Simulation summary

Compound  Space group  Case  Functional  Remark  Result
Cu3Y3SeS5  P31m  -  optB88-vdW  -  harmonic mean of the directional hole effective masses 0.320 m_0
AlZr6Sn  P-6m2  -  MS-B86bl  -  mean atomic volume 22 Å3/atom
tetragonal AgCuAl2Se4  I-42m  -  r2SCAN  -  mean atomic volume 23 Å3/atom
BaCaY4O8  F-43m  -  MACE-MPA-0 (machine-learned potential)  -  bulk elastic modulus 107 GPa
orthorhombic Y5SbAs4  Immm  -  SevenNet-l3i5 (machine-learned potential)  without LO-TO splitting  highest optical phonon frequency at Γ 188 cm⁻¹
monoclinic Zn3HgSe4  Cm  -  PBEsol  -  harmonic mean of the directional hole effective masses 0.150 m_0; Voigt–Reuss–Hill shear modulus 23.08 GPa; Young's modulus (Voigt–Reuss–Hill average) 61.40 GPa; Γ-point frequency of the computational cell's topmost phonon branch 216.9 cm⁻¹; energy relative to the composition-weighted average of ZnSe and HgSe in their P63mc forms 18.79 meV atom⁻¹; Poisson's ratio (Voigt–Reuss–Hill average) 0.330
monoclinic Cs2BaCaZnSe4  Cm  +2% (010) biaxial strain  PBEsol+D3  -  calculated band gap 1.7 eV
orthorhombic Al2S2BrI  Pmm2  -  optB88-vdW  -  CBM effective mass 0.46 m_0